Simulation summary

Hg2SeS (001) surface in No. 115
functional: LDA
surface formation energy: 0.3 J m-2

Cs3Cr2Br9 in P63/mmc
functional: Meep, on r²SCAN with the gap of HSE06
wire-grid polarizer extinction ratio at 248 nm: 12.7 dB
transmission of the wire grid at 248 nm: 62 %

Ba3Pd4Tl7 in No. 12
functional: r²SCAN
formation energy: -0.5 eV per atom

Y3SnN in Pm-3m
functional: r²SCAN, for the best-conducting or the mean polarisation
lowest plasmon energy (best-conducting or mean polarization): 0.79 eV

AgCu2SbTe4 in I-42m, (102) surface
functional: r²SCAN+rVV10
work function φ: 5.2 eV

LiMg8Au6 in No. 148
functional: Meep, on r²SCAN
contrast of the reticle's dense line/space pattern: 95.3 %
best focus (BF) difference between two pitches on the photomask: 17.7 nm

geikielite (MgTiO3) in No. 148
functional: r²SCAN+U
formation energy: -3.3 eV per atom
expt.: formation enthalpy = -1573.6 kJ/mol

Mg4Pt2GaGe in No. 187
functional: r²SCAN
magnetic moment: 0.0 μ_B/atom